{"formula": "spinel Y2CdSe4", "sg": "Fd-3m, #227", "xc": "r2SCAN", "density [g/cm³]": 4.99, "energy above competing phases [meV/atom]": 3, "cohesive energy [eV/atom]": 4.57}
{"formula": "Hf6PtBi2", "sg": "P-62m, #189", "xc": "r2SCAN", "volume [Å³ per atom]": 21.9}
{"formula": "AgNb14O36", "sg": "Immm", "xc": "r2SCAN", "energy of formation [eV per atom]": -2.76}
{"formula": "ScAlSi", "sg": "Cmcm, #63", "xc": "r2SCAN", "shear modulus [GPa]": 73, "Young's modulus [GPa]": 177}
{"formula": "Ca6TiO8 (100)", "sg": "Fm-3m, #225", "xc": "HSE06, as a correction to r2SCAN", "remark": "from the mean of two faces 0.4 eV apart", "electron affinity by HSE06 [eV]": 0.30, "ionisation energy by HSE06 at the most stable face [eV]": 5.55}
{"formula": "Zn2As2O7", "sg": "C2/m, #12", "xc": "r2SCAN+rVV10", "net moment [μB per atom]": 0.00}
{"formula": "Li15CuTa16O48", "sg": "P-1, #2", "xc": "r2SCANh", "computed band gap with spin-orbit coupling [eV]": 2.20, "density [g/cm³]": 7.17, "energy above competing phases [meV/atom]": 106}
{"formula": "Hf2GeN (10-12)", "sg": "P63/mmc, #194", "xc": "PBEsol", "surface energy [J/m²]": 1.95}
{"formula": "Li2BaSiS4", "sg": "I-42m, #121", "xc": "r2SCAN", "shear modulus [GPa]": 24, "Young's modulus [GPa]": 61}
{"formula": "LiSr2Zn", "sg": "Amm2, #38", "xc": "RPA on RPBE's orbitals, for r2SCAN's lowest face", "surface energy by the RPA [J/m²]": 0.43}
{"formula": "CuPt-ordered GaAs0.5P0.5 (11-20)", "sg": "R3m, #160", "xc": "r2SCAN", "surface energy [J/m²]": 0.78}
{"formula": "BiAsTeSe2", "sg": "R3m, #160", "xc": "HSE06", "computed least direct gap [eV]": 0.50, "computed band gap with spin-orbit coupling [eV]": 0.00}